TiHfSr2O6 [Amm2] / DFT-PBEsol / electron effective mass m*: 2.26 m_e
LiAg3Cl4 [C2/m] / PBE+D3(BJ) (remark: doubtful: the differences between the cells may be largely numerical noise or rounding) / hole effective mass mh* harmonically averaged over directions: 1.000 m_e
Al4Zn3Mg3N8 [C2] / DFT (r2SCAN) / volume: 11.2 Å3/atom
TiCsICl2 [P4/mmm] / DFT (r2SCAN) / N(E) within ~0.2 eV of EF: 0.277 states/eV per atom / spin polarisation near the Fermi level: 100 % / largest atomic spin magnetic moment: 1.548 μB